DFT results

PBE predicts that the (001) surface of Sc4InN5 [I4/m] (6.8 Å film) has a computed VBM–CBM gap of 1.21 eV.